We ran vdW-DF-cx on Hf4Al2Si3Ge (space group Cm, No. 8) (remark: doubtful: it includes the strain energy of another functional's geometry) and found that its mixing enthalpy with respect to Immm Hf2AlSi2 and Immm Hf2AlGe2 is 3.294 meV per atom. When W2MoSi (space group P4_2/mmc, No. 131) is calculated with r2SCAN meta-GGA, the ρ_calc is 13.84 g/cm3, the mean nearest-neighbor separation is 2.521 Å, the lattice parameter along the a axis is 4.926 Å, the c-axis length is 4.863 Å and the avg. NN distance at the W site (14 neighbors) is 2.849 Å. We ran r2SCAN meta-GGA on V2In (space group I4/mmm) and found that its Debye characteristic temperature from elastic data is 457.7 K. When Rb2ScInI4Br2 (space group P-1, No. 2) is calculated with r2SCAN meta-GGA, the lowest optical phonon frequency at Γ (imaginary shown as negative) is 23.46 cm-1, the average electronic part of the relative permittivity is 4.003 and the mean long-wavelength refractive index is 2.001. When Ca2MgB2O6 (space group C2/m, No. 12) is calculated with DFT (PBEsol), the effective mass of electrons is 0.85 m_0. When Rb3TaSeTe3 (space group R3m) is calculated with mBJ, the orientationally averaged effective hole mass (harmonic average) is 1.102 m_0. When PdNi2Al (space group P4/mmm) (at 7.5 GPa) is calculated with HSE12 (remark: doubtful: the cell isn't fully relaxed), the calculated VBM–CBM gap is 0.0 eV. When Ta2NbSi (space group Ama2, No. 40) is calculated with WC, the cell volume per atom is 16 Å^3/atom. We ran r2SCAN meta-GGA on Mg2C3 (space group C2/m) (+1.5% biaxial strain in the (100) plane) and found that its strain energy per atom is 2.083 meV per atom and its average in-plane normal stress (+ tensile, − compressive) is 1.994 GPa. We ran DFT (PBEsol) on Ti3Nb3C4Si2 (space group P3m1) and found that its cell volume per atom is 12 Å^3/atom. When CdGa2SiAs4 (space group I-42m, No. 121) is calculated with PBE0-1/3, the calculated direct band gap is 2.374 eV. We ran HSE06 hybrid DFT on In3Al2P3As2 (space group R3m, No. 160) (at 6 GPa) and found that its calculated direct band gap is 1.843 eV. When LiSnP (space group P3m1, No. 156) is calculated with vdW-DF-C09, the lowest optical phonon frequency at Γ (imaginary shown as negative) is 178.3 cm-1. We ran rVV10 on K5NCl2 (space group R-3m, No. 166) (remark: doubtful: it includes the strain energy of another functional's geometry) and found that its formation enthalpy is -0.9 eV per atom. We ran r2SCAN+D4 on CdZn4SeTe4 (space group R3m, No. 160) (+2.4% biaxial strain in the (10-10) plane) and found that its cell volume per atom is 29 Å^3/atom. When CSi9 (space group R3m) is calculated with DFT (PBEsol), the cell volume per atom is 18 Å^3/atom.